Formula	Symmetry	System	Method	Remark	Result
CrOCl	-	sheet	DFT-PBEsol	-	largest spin moment on one atom 2.376 μB
FeNbO4	Cmmm	-	DFT-PBEsol	not the ground state	largest spin moment on one atom 3.886 μB
ordered Ge1.5Si1.5N4	Pm	Ga atom occupying a Si lattice site (Ga_Si) (site 2 of 3), 1 in 6	DFT-r2SCAN	-	largest spin moment on one atom 0.196 μB
MoO4Ta	P21/c	-	DFT-PBE	-	largest spin moment on one atom 2.362 μB
Cl8MnNa6	Fm-3m	-	DFT-PBEsol	-	largest spin moment on one atom 4.337 μB
CsRbPdCl6	F-43m	neutral Cl vacancy, 36-atom cell	DFT-PBEsol	-	largest spin moment on one atom 0.440 μB
Cl4MnNa2	Pbam	-	AM05	-	largest spin moment on one atom 4.306 μB
AlS	-	Cd atom occupying an Al lattice site (Cd_Al) in a sheet, 1 in 18	DFT (LDA)	-	largest spin moment on one atom 0.266 μB
F2INaO2	Cmcm	Hg atom occupying a Na lattice site (Hg_Na), 1 in 4	DFT-PBEsol	-	largest spin moment on one atom 0.409 μB
KCrO2	C2/m	-	DFT-r2SCAN	-	largest spin moment on one atom 2.443 μB
CoRu	P4/mmm	(110) surface, 3.6 Å film	DFT-PBE	doubtful	largest spin moment on one atom 1.187 μB
GeMg4O8Si	Ima2	Cu atom occupying a Mg lattice site (Cu_Mg) (site 1 of 4), 1 in 8	DFT (LDA)	-	largest spin moment on one atom 0.597 μB
Mg4CdCuO6	P2/m	-	PW91	-	largest spin moment on one atom 0.552 μB
NiP2O6	C2/c	-	DFT-PBEsol	-	largest spin moment on one atom 1.652 μB
S2Se2VW	P3m1	-	DFT-HSE06	-	largest spin moment on one atom 1.195 μB
Br2CrO2V	-	freestanding sheet	HSEsol	-	largest spin moment on one atom 2.988 μB
Cr3Si	Fm-3m	-	DFT-PBEsol	doubtful	largest spin moment on one atom 0.575 μB
HfO8Ti2V	P2/m	-	DFT-PBEsol	-	largest spin moment on one atom 0.953 μB
layered CoLiO2	R-3m	Pb atom occupying a Co lattice site (Pb_Co), 1 in 7	DFT-PBEsol	-	largest spin moment on one atom 0.134 μB
FeAlF5	Immm	(100) surface, 5.4 Å film	DFT-PBE	-	largest spin moment on one atom 3.734 μB
Br2Ni	R-3m	freestanding sheet, 3 layers	rVV10	-	largest spin moment on one atom 1.410 μB
ramsdellite MnO2	Pnma	(100) surface, 4.5 Å film	DFT-r2SCAN	not the ground state	largest spin moment on one atom 2.418 μB
CoNiO3	R3c	-	DFT-PBE	-	largest spin moment on one atom 0.782 μB; energy of mixing from Ni2O3 and Co2O3 in the R-3c structure -6.523 meV/atom
Ba2MnO6Ti	Fm-3m	-	DFT-r2SCAN	not the ground state	largest spin moment on one atom 2.732 μB